Computed values

Al5AsSb4 (space group R3m), at 3 GPa; r2SCAN meta-GGA; volume 27 Å³/atom
alpha-Li2O; PET-OMAD-S (machine-learned potential); lowest optical phonon at the zone centre (negative if imaginary) 442.4 cm⁻¹
cadmium mercury sulfide (CdHg2S3) (space group I-4m2, tetragonal); DFT (PBEsol); volume 25 Å³/atom
3R beta-CuCNS; DFT (PBEsol); lowest optical phonon at the zone centre (negative if imaginary) 129.3 cm⁻¹; mean lattice thermal conductivity at 300 K 4.521 W/(m K); lattice thermal conductivity across the c axis at 300 K 3.386 W/(m K); lattice thermal conductivity along the c axis at 300 K 6.788 W/(m K); mean lattice thermal conductivity at 300 K with a single isotope of each element 4.538 W/(m K)
barium gallium oxide (BaGa2O4) (space group P6_322, hexagonal); SevenNet-0 (machine-learned potential); formation energy -2.2 eV/atom
MgRhZn (space group Amm2); DFT-LDA; density of states within about 0.2 eV of the Fermi level 0.259 states/eV per atom
Zr-Rh-Al compound ZrRhAl2 (space group P4/mmm, tetragonal); DFT-LDA; volume 16 Å³/atom
MgHgTe2 (space group Pmn21); HSE06 hybrid DFT; theoretical smallest direct gap 1.067 eV
PbGeTe4 (space group I422, tetragonal), under biaxial strain of -0.5% in the (001) plane; DFT (PBEsol); lowest optical phonon at the zone centre (negative if imaginary) -85.90 cm⁻¹
magnesium platinum palladium germanide (Mg4PtPdGe2) (space group P-6m2, hexagonal); r2SCAN+SOC; density of states within about 0.2 eV of the Fermi level 0.214 states/eV per atom
Ti-Ag compound Ti3Ag4 (space group I4/mmm, tetragonal); HISS; volume 17 Å³/atom
TlSbF4 (space group C2, monoclinic), under biaxial strain of -1% in the (001) plane; DFT (PBEsol) (remark: doubtful: it relaxed to a cell whose proportions differ from the given one's by over 8%; without LO-TO splitting); highest zone-center phonon 468 cm-1
SnPbSi2O8 (space group C2/m); DFT (PBEsol); formation energy -1.9 eV/atom
nickel tungsten fluoride (NiWF6) (space group R-3, rhombohedral); DFT (PBEsol); largest spin moment on one atom 1.365 μB
Al3TiRh4 (space group P4/mmm); DFT (PBEsol); volume 13 Å³/atom
Ni-Cu-Al compound NiCuAl2 (space group P4/mmm, tetragonal); DFT (PBEsol); volume 12 Å³/atom
Hf-Zr-Co-Ni compound HfZrCoNi (space group Amm2, orthorhombic); rev-vdW-DF2; theoretical band gap 0.0 eV
yttrium platinum aluminum silicide (Y3PtAl3Si2) (space group P-62m, hexagonal); DFT-LDA; volume 18 Å³/atom
Mo-Ir-Al compound MoIrAl (space group Imma, orthorhombic); rVV10; density of states within about 0.2 eV of the Fermi level 0.708 states/eV per atom
InScSb2Se2Te4 (space group Pm, monoclinic); r2SCAN+D3(BJ); density 5.999 g/cm³; mean distance to the nearest neighbour 2.850 Å; lattice constant a 7.220 Å; lattice constant b 4.121 Å; lattice constant c 10.22 Å; β of the conventional cell 102.8 °
tungsten aluminum germanide (W4AlGe) (space group I422, tetragonal); DFT-LDA; density of states within about 0.2 eV of the Fermi level 0.640 states/eV per atom
vanadium lead iodide (VPb2I6) (space group C2/m, monoclinic); N12; magnetic moment 0.3 μB/atom
Ga2Na2OSe3 (space group C2, monoclinic), -0.5% [010] uniaxial strain; DFT (PBEsol); static dielectric constant 11
Ti6Co4CuAg (space group I4/mmm); DFT (PBEsol); formation energy -0.3 eV/atom